Fd-3m Si(100) on Pm-3m PbTiO3(100); r2SCAN+rVV10 with HSE06 band edges; valence offset (film less substrate): 1.90 eV; conduction offset (film less substrate): 0.31 eV
D88 Ti5Si3(10-10)/cubic Laves phase NdMg2(110) interface; r2SCAN+rVV10; work of separation: 2.52 J/m²; shortest distance across: 2.66 Å; contact potential: 0.44 eV
pyrochlore Bi2Ir2O7(111)/rhombohedral YOF(0001) interface; r2SCAN+rVV10; shortest distance across: 2.13 Å; interface dipole: 0.05 eV
interface between Cu(111) and α-silicon nitride-type Si3N4(10−10); r2SCAN+rVV10; spacing: 1.84 Å
interface between Cr(110) and baddeleyite-type HfO2(111); r2SCAN+rVV10 (remark: this method failed a lab check: a work of adhesion's change between two substrates); work of separation: 1.84 J/m²; work of adhesion (at most twice the metal's surface energy): 1.84 J/m²; contact angle: 114 degrees
1L-MoSSe/1L-PdS2; r2SCAN+rVV10; binding energy: 16.80 meV/Å²; spacing: 3.322 Å; interface dipole: 0.007 eV
a-Al2Zr2O7/GaN interface; DFT (r2SCAN) (remark: a learned potential made the glass); insulator density: 4.207 g/cm³; insulator's optical permittivity: 3.596
cubic CoSi(100)/cubic antiperovskite Ca3PN(100) interface; r2SCAN+rVV10; shortest distance across: 1.77 Å; interface dipole: 2.17 eV
interface between Rh(111) and Sr2TiO4(001); r2SCAN+rVV10; spacing: 2.40 Å
In0.25Al0.5625Ga0.1875Sb/CdS0.125Se0.25Te0.625 on a (110) MgSe0.5Te0.5 substrate; HSE06 + SOC (remark: this method failed a lab check: barrier for electrons); electron barrier from the first layer into the second: -0.729 eV
rhombohedral GeTe(11-20)/cubic ScNiBi(110) interface; r2SCAN+rVV10; work of separation: 1.76 J/m²; shortest distance across: 2.45 Å; interface dipole: 0.50 eV
tetragonal Hf3Te2(001)/cubic ZnSe(100) interface; r2SCAN+rVV10 (remark: this method failed a lab check: work of separation); work of separation: 0.33 J/m²
tetragonal AgInS2(101)/chalcopyrite MgGeAs2(101) interface, fit 2; r2SCAN+rVV10 with dielectric-dependent hybrid r2SCAN band edges (remark: this method missed its lab check); valence offset (film less substrate): -0.57 eV; conduction offset (film less substrate): -0.50 eV
RhGa on 3C-SiC(001); r2SCAN with HSE06 band edges (remark: this method failed its lab check); electron barrier: 0.90 eV; hole barrier: 1.32 eV
NiSb2 on GaN(10-10); DFT (r2SCAN); interface energy: 1.59 J/m²
P21/c SrNb2O6(010) on I-42m Cu2ZnGeS4(110); r2SCAN+rVV10 with HSE06 band edges; valence offset (film less substrate): -2.41 eV; conduction offset (film less substrate): 0.44 eV